We ran r²SCAN on Fe1 La6 S14 Sn2 (space group P3) and found that its magnitude of the Fe spin magnetic moment with spin-orbit coupling is 3.47 μ_B and its total spin magnetic moment with spin-orbit coupling is 4.00 μB per formula unit.